Formula; Symmetry; Theory; Hole effective mass mh* at 3° from [100] [m₀]; Effective hole mass along a direction tilted 3° from the normal to the a–b plane [m₀]; Hole mass along the b-axis [m₀]
TlMn2InBr8; C2/m; r²SCAN+U+rVV10; 1.7; 7.9; 28